compound & space group & method & incompressibility [GPa] \\
\hline
hexagonal AsCl$_{2}$KSr$_{2}$ & #187 & GGA-PBEsol & 27 \\